Calculated properties

Calculations on Au on Si's site next to C on Si's site in diamond cubic Si (Fd-3m) (charge +1, Cs but nearly C3v symmetry, local vibrational mode: the 2nd highest of 2) with RPBE at r2SCAN's lattice yield a harmonic wavenumber (64-site cell, one k-point) of 604 cm-1. Calculations on the band of the Si-O stretch of OH bonded to Si (mixed with the motion of the slab's own bonds; the lower in wavenumber of 2 such; 5 modes per cell) on α-quartz SiO2(10-10) with 7.6 vicinal silanols per nm² (1.3 nm² cell) with PBEsol (remark: such values missed their lab check in r2SCAN+rVV10) yield a harmonic wavenumber (intensity-weighted mean) of 888 cm-1. Calculations on a gain peak (mostly the bend of NH bonded to two Si; the highest in wavenumber of 3 such) in the infrared difference spectrum (after less before, reacting groups only, field normal to the surface, 20 cm-1 line width) of the step N-H* + SiH2I2 → N-SiH2I* + HI on (0001) face of beta-Si3N4 carrying 6.0 NH2 sites and 6.0 NH sites per nm² (1.5 nm² cell) with r2SCAN+rVV10 (remark: such values missed their lab check in r2SCAN+rVV10; the product may have lower forms) yield a harmonic wavenumber of 1243 cm-1. Calculations on interstitial H in HfO2 (Pca21) (charge +1, C1 symmetry, local vibrational mode: the 2nd highest of 3, a bend or wag of H across its bond to O) with r2SCAN yield a harmonic wavenumber of 974 cm-1 and a harmonic wavenumber (¹⁸O in place of ¹⁶O at an O 0.97 Å from the defect's H) of 971 cm-1.